First-principles data

Task: estimate the rev-vdW-DF2 result for hexagonal Nb₃ReS₈ (space group P6̄m2) (pressurized to 1.5 GPa).
Answer: electronic DOS in a window of about ±0.4 eV centered on the Fermi energy 0.663 states/eV per atom

Q: What does LDA give for ReGa3 (space group P42/mnm)?
A: The electronic DOS in a window of about ±0.4 eV centered on the Fermi energy is 0.500 states/eV per atom.

Q: What does LDA give for monoclinic VSn₂NbSe₈ (space group P2/m) (in the unit cell of VSn₂NbS₈)?
A: The electronic DOS in a window of about ±0.4 eV centered on the Fermi energy is 0.411 states/eV per atom, the degree of spin polarisation around EF is 17.64 % and the maximum spin magnetic moment on a single atom is 0.993 Bohr magnetons.

Task: estimate the r²SCAN+rVV10 result for HfNbN2 (space group C2/m) (C2/m order).
Answer: electronic DOS in a window of about ±0.4 eV centered on the Fermi energy 0.331 states/eV per atom

Task: estimate the r²SCAN+SOC result for simple cubic Sn (remark: doubtful).
Answer: electronic DOS in a window of about ±0.4 eV centered on the Fermi energy 0.480 states/eV per atom

Q: What does AM05 give for trigonal MoZrCrN₃ (space group P3m1) (remark: not the ground state)?
A: The electronic DOS in a window of about ±0.4 eV centered on the Fermi energy is 0.509 states/eV per atom and the maximum spin magnetic moment on a single atom is 2.383 Bohr magnetons.

Q: What does PBEsol give for MnFe2Ni9 (space group P-3m1) (+1.5% uniaxial strain along [1-100], other dimensions held)?
A: The electronic DOS in a window of about ±0.4 eV centered on the Fermi energy is 0.847 states/eV per atom, the degree of spin polarisation around EF is -36.14 %, the maximum spin magnetic moment on a single atom is 3.211 Bohr magnetons, the E_strain is 2.839 meV atom⁻¹ and the applied uniaxial stress (σ > 0 for tension) is 5.524 GPa.

Q: What does LDA give for monoclinic NiCuIn₂ (space group C2/m)?
A: The electronic DOS in a window of about ±0.4 eV centered on the Fermi energy is 0.369 states/eV per atom.

Q: What does LDA (VWN) give for hexagonal Ti₅Ga₄ (space group P6₃/mcm) (uniaxial strain ε = +3% along [0001])?
A: The electronic DOS in a window of about ±0.4 eV centered on the Fermi energy is 1.121 states/eV per atom.

Q: What does r2SCAN give for hexagonal Ta₆AlGeC₄ (space group P6̄m2)?
A: The electronic DOS in a window of about ±0.4 eV centered on the Fermi energy is 0.303 states/eV per atom.

Q: What does PBEsol give for tetragonal FePt₆Si (space group P4/mmm)?
A: The electronic DOS in a window of about ±0.4 eV centered on the Fermi energy is 0.757 states/eV per atom and the maximum spin magnetic moment on a single atom is 3.297 Bohr magnetons.

Task: estimate the BLYP result for monoclinic Hf₃CN₂ (space group P2₁/m) (under biaxial strain of +2% in the (001) plane, other dimensions fixed).
Answer: electronic DOS in a window of about ±0.4 eV centered on the Fermi energy 0.265 states/eV per atom

Task: estimate the PBEsol result for hexagonal Ta₄AlC₃ (space group P6₃/mmc).
Answer: electronic DOS in a window of about ±0.4 eV centered on the Fermi energy 0.292 states/eV per atom

Task: estimate the GFN1-xTB (tight binding) result for monoclinic Si₂CGe (space group Cm) (+2.4% strain along the [100] axis, no transverse cell relaxation).
Answer: electronic DOS in a window of about ±0.4 eV centered on the Fermi energy 0.124 states/eV per atom, E_strain 6.429 meV atom⁻¹ and applied uniaxial stress (σ > 0 for tension) 5.018 GPa

Q: What does PBEsol give for orthorhombic SrNiO₂ (space group Pnma)?
A: The electronic DOS in a window of about ±0.4 eV centered on the Fermi energy is 0.494 states/eV per atom, the degree of spin polarisation around EF is -37.23 % and the maximum spin magnetic moment on a single atom is 0.986 Bohr magnetons.

Q: What does PBE give for tetragonal Sr₅Si₃ (space group I4/mcm) (remark: doubtful)?
A: The electronic DOS in a window of about ±0.4 eV centered on the Fermi energy is 0.486 states/eV per atom.

Q: What does PBEsol give for W6AlSiC4 (space group P-6m2) (-1% uniaxial strain along [1-100])?
A: The electronic DOS in a window of about ±0.4 eV centered on the Fermi energy is 0.614 states/eV per atom, the E_strain is 1.201 meV atom⁻¹ and the applied uniaxial stress (σ > 0 for tension) is -2.936 GPa.

Task: estimate the LDA result for monoclinic In₂V₂O₃S₃ (space group C2) (non-spin-polarized).
Answer: electronic DOS in a window of about ±0.4 eV centered on the Fermi energy 0.606 states/eV per atom

Q: What does PBEsol give for orthorhombic W₂CrOsO₁₂ (space group Imm2)?
A: The electronic DOS in a window of about ±0.4 eV centered on the Fermi energy is 0.281 states/eV per atom.

Q: What does AM05 give for monoclinic HfW₂VO₈ (space group P2/m) (in the unit cell of HfW₂NbO₈)?
A: The electronic DOS in a window of about ±0.4 eV centered on the Fermi energy is 0.508 states/eV per atom.

Q: What does PBEsol give for Os2P3C (space group Pmn21) (at 8 GPa)?
A: The electronic DOS in a window of about ±0.4 eV centered on the Fermi energy is 0.327 states/eV per atom.

Task: estimate the PBE result for rhombohedral LiCo₃Fe₃Ge₄ (space group R3m) ((112̄0) plane strained biaxially by +1%).
Answer: electronic DOS in a window of about ±0.4 eV centered on the Fermi energy 0.858 states/eV per atom, degree of spin polarisation around EF -35.90 %, maximum spin magnetic moment on a single atom 1.936 Bohr magnetons, E_strain 2.236 meV atom⁻¹ and average in-plane stress (σxx + σyy)/2 (tensile > 0) 2.794 GPa

Task: estimate the vdW-DF-C09 result for orthorhombic CuSe ((001) plane strained biaxially by -0.8%).
Answer: electronic DOS in a window of about ±0.4 eV centered on the Fermi energy 0.375 states/eV per atom, E_strain 1.290 meV atom⁻¹ and average in-plane stress (σxx + σyy)/2 (tensile > 0) -1.562 GPa

Q: What does r²SCAN+D3(BJ) give for trigonal C₅Si₇ (space group P3m1) (pressurized to 6 GPa) (remark: doubtful: the k-mesh, or the interpolation on it, may be too coarse)?
A: The electronic DOS in a window of about ±0.4 eV centered on the Fermi energy is 0.196 states/eV per atom.